Computed values

## tetragonal Ni<sub>4</sub>Co (I4/m, No. 87), (0 0 1)-oriented surface, film 3.5 angstroms in thickness
r²SCAN+rVV10 results
DOS within ~0.2 eV of E<sub>F</sub>: 1.240 states/eV per atom
spin polarisation of the electronic states near the Fermi level: -72.73 %
largest local spin magnetic moment μ<sub>spin</sub>: 2.146 Bohr magnetons